Computed values

Calculations on WF6 adsorbed on a full inhibitor layer of aniline (bound by aniline + OH* → C6H6N* + H2O; 4.5 per nm²) on a-Al2O3 with a surface OH coverage of 7.2 per nm² (1.11 nm² cell, gas at 10 Pa) with transition-state theory on HSE06-D3(BJ)//r2SCAN+rVV10 (remark: not checked against measurements; one patch of a glass that a learned potential made; the slab has a lower form; with estimated vibrations) yield a log10 of the equilibrium fractional coverage by the intact molecule at 400 °C, ignoring reactions of -10.3. With r2SCAN, we obtain for tetragonal (P42/nmc) HfO2 with Er on 18.8% of the cation sites and compensating vacancies on 4.69% of the O sites (stress-free, one quasi-random Hf26Er6O61 cell) (remark: not checked against measurements; the tetragonal cell is distorted, and is tetragonal only on average; the cell is held, and may deform if free; nearer to cubic than to tetragonal) an orientationally averaged ε_∞ of 4.57. With RPBE//rev-vdW-DF2, we obtain for the reaction Al(EtCp)(CH3)2* → Al(CH3)2* + (EtCp)* on Al-terminated RuAl(100) a reaction barrier measured from the adsorbed reactant of 0.46 eV and a transition-state energy relative to the gas-phase reactant of 0.24 eV. Calculations on a Zn atom (bonded to 4 O; 3.43 Å from the defect) at an O vacancy holding two H (charge +2; as one H on metal and a hydroxyl; the missing O was bonded to 1 Ga and 2 Zn; nearest metals Ga at 1.8 Å, Zn at 1.9 Å, Zn at 2.9 Å, Ga at 3.3 Å and Zn at 3.4 Å) in amorphous In-Ga-Zn oxide (In:Ga:Zn = 1:1:4) with r2SCAN (remark: such values missed their lab check; a learned potential made the glass) yield an electric quadrupole interaction constant C_Q(⁶⁷Zn) of -16.8 MHz and an EFG tensor asymmetry of 0.86. With B2GP-PLYP-D3(BJ)//ωB97X-D3(BJ), we obtain for the gas-phase dissociative electron attachment e⁻ + GeCl3(OMe) → GeCl2(OMe)⁻ + Cl (remark: not checked against measurements) a thermochemical onset at 0 K of 0.38 eV. With r2SCAN+rVV10, we obtain for substitutional Hf on the W site in freestanding 2H-WSe2 monolayer (remark: not checked against measurements) a zero-charge defect formation energy, elemental metal reservoirs hcp Hf and bcc W of -1.02 eV. With RPBE, we obtain for HfO2 (P21/c) (baddeleyite structure, axes a < b < c, β = 100°, in shear on (011) along [-100], other stresses relaxed) (remark: not checked against measurements; the functionals may not fail in the same way; the crystal gives way abruptly) an engineering shear strain γ_m corresponding to the stress maximum of 8.8 %. With rev-vdW-DF2, we obtain for the elementary step SiHCl3* + * → SiCl3* + H* on tetragonal WSi2(112) with Si termination (remark: this method missed its lab check) a reaction barrier measured from the adsorbed reactant of 0.46 eV and a transition-state energy relative to the gas-phase reactant of 0.06 eV. Calculations on an antimony dopant on a boron site in c-boron nitride (charge +1, 1 unpaired electron) with HSE06 (partly with r2SCAN force constants) + T-matrix (remark: not checked against measurements; the defect's scattering is probably a little low; a weak resonance can come from the cell's size; leaves out scattering by the defect's spin or reorientation; from a small supercell, whose images affect the defect strongly) yield a resonance frequency for phonon scattering of 5.5 THz. Calculations on the reaction Al(N(CH3)2)F* → Al(N(CH3)2)* + F* on Al/Co-terminated CoAl(110) with RPBE//rev-vdW-DF2 yield a reaction barrier measured from the adsorbed reactant of 0.77 eV. With PBEsol, we obtain for diffusion of the Al vacancy along the metastable form of the Σ5 (310)[001] symmetric tilt grain boundary in θ-CuAl2 (remark: not checked against measurements; metastable, as the host can rebuild around the defect) a migration activation energy E_a,m parallel to [001] of 0.49 eV, a migration activation energy E_a,m parallel to [1-30] of 1.00 eV, a lowest-direction migration energy relative to bulk of -0.03 eV and a migration barrier in the easiest direction minus the bulk's, plus the segregation energy of -1.12 eV. Calculations on H_i point defect near the interface of a-ZrO2 on a-Al2O3 (3.3 Å into the amorphous ZrO2 from interface 1, bonded to 1 O at charge +1, bonded to 2 Zr at charge -1) with TASK (remark: one site in one model; the same calculation in HSE06 missed its lab check) yield an E(+1/-1) − E_V, with E_V of amorphous ZrO2 of 3.22 eV. With r2SCAN+rVV10, we obtain for an inhibitor layer of (dimethylamino)dimethyl(3,3,3-trifluoropropyl)silane (bound by SiMe2(C2H4CF3)(NMe2) → SiC7H15NF3* + ½ H2) on clean (0001) facet of Ru (1.57 nm² cell, 0.6 molecules per nm²) a work function φ of 4.32 eV. Calculations on a surface Ir atom (bonded to 9 Ir, and to O of the adsorbate; 1.2 Å below the adsorbate-free surface's top heavy atom; one of 2 alike) beside intact adsorbed CF3COOH on Ir(111), with a quarter layer of O in fcc hollows (2×2) (coverage 0.98 per nm²) with PBEsol ΔSCF on r2SCAN+rVV10 geometries (remark: its lab check passed, but had no case like this; at best metastable, as a reacted form is lower; a bond of the surface opens) yield an Ir 4f7/2 core-level binding energy (CLBE, Fermi-level reference, aligned to one measured peak) of 60.71 eV and a ΔBE(Ir 4f7/2) vs. the substrate peak of -0.10 eV. With LAK on r2SCAN geometries, we obtain for an O atom (bonded to 1 In and 3 Zn; 3.28 Å from the defect) at an O vacancy (charge 0; the missing O was bonded to 3 In; nearest metals In at 1.4 Å, In at 2.1 Å, In at 2.4 Å, In at 3.3 Å and In at 3.3 Å) in non-crystalline In-Zn oxide of metal composition In:Zn = 2:1 (remark: such values missed their lab check; a learned potential made the glass) an oxygen-17 quadrupolar coupling C_Q of 1.93 MHz. With PBEsol (partly with r2SCAN force constants) + T-matrix and Boltzmann transport, we obtain for a zirconium dopant on a gallium site in ZnInGaO4 (indium gallium zinc oxide) (R3m) (ordered model, charge +1, no free-carrier scattering, 1e20 defects/cm³, 300 K, relaxation-time approximation) (remark: the same calculation in r2SCAN missed its lab check on dopants that give free carriers; the defect's scattering is probably a little low; the real, disordered material conducts heat much less well) a phonon frequency at 50% thermal conductivity accumulation of 1.6 THz and a MFP at the 50% point of the phonon thermal conductivity accumulation function of 210 nm. With binary-encounter-Bethe (BEB) theory on Hartree-Fock orbitals with an ωB97M-V threshold, we obtain for gaseous ZrCpMe3 (name: (cyclopentadienyl)trimethylzirconium) (remark: not checked against measurements; Hartree-Fock's electronic state may differ from DFT's) a total electron ionization (EI) cross-section maximum of 24.3 Å² and an electron energy at the peak of the ionisation cross section of 72 eV. Calculations on one impact of a neutral 14 eV Ar atom on (0001) face of graphite (incident at 60° from the normal, on a line that passes 1.79 Å from C at the top and 1.37 Å from C at the top, slab at 0 K, at the moment of the greatest force on the projectile) with PBEsol on r2SCAN geometries (remark: not checked against measurements; one trajectory, not a mean) yield a potential energy V (zero for the slab at rest with the projectile far away) of 2.42 eV. With r2SCAN, we obtain for monolayer SnSe in the SnS structure (at +2% biaxial strain, relaxed from a polar start) (remark: not checked against measurements) an armchair 2D stress σ_ac (positive = tensile) of 0.57 N/m and a zigzag component of the 2D stress (tension taken as positive) of 1.00 N/m. Calculations on the SbClI⁻ + Cl dissociation channel of electron attachment to an isolated SbCl2I molecule with B2GP-PLYP-D3(BJ)//ωB97X-D3(BJ) (remark: not checked against measurements; a ground state's spin is unsure) yield a thermochemical onset at 0 K of 1.27 eV. With scalar-relativistic ωB97M-V, we obtain for an isolated neutral He–Cl atom pair (lowest electronic state found, relative to the separate atoms) (remark: not checked against measurements) an interatomic potential at 0.25 Å of 579.3 eV, an interatomic potential at 0.3 Å of 411.7 eV, an interatomic potential at 0.35 Å of 298.8 eV, an interatomic potential at 0.4 Å of 218.9 eV, an interatomic potential at 0.45 Å of 161.3 eV and an interatomic potential at 0.5 Å of 119.7 eV. Calculations on the (CH3)2NNH2* fragmentation step giving N(CH3)2* + NH2* on an Rh(111) slab with harmonic transition-state theory on RPBE//rev-vdW-DF2 yield a log10 of the forward rate constant in s⁻¹ at 200 °C of 10.8, a log10 of the forward rate constant in s⁻¹ at 300 °C of 11.2, a log10 of the forward rate constant in s⁻¹ at 400 °C of 11.6, a base-10 logarithm of the per-site reverse rate constant in s⁻¹ at 300 °C and unit coverages of 1.9 and a log10 of the reaction probability per gas-surface collision at 300 °C of -4.1. Calculations on the reaction HI(g) → I(surface) + 1/2 H2(g) on initially bare Cu(100), after adsorbing 3.9 I per nm² (1.01 nm² cell) with r2SCAN+rVV10 (remark: this method missed its lab check) yield an average reaction energy from zero to this coverage of -2.26 eV. With LDA, we obtain for wurtzite AlN:B with 8.33% cation substitution and B columns running along the c axis (stress-free, Al44B4N48 cell, single domain) (remark: not checked against measurements) a piezoelectric stress constant e33 of 1.66 C/m2, a piezoelectric stress constant e31 of -0.64 C/m2, a piezoelectric stress constant e15 of -0.31 C/m2 and an effective e31 of a clamped film of -1.16 C/m2.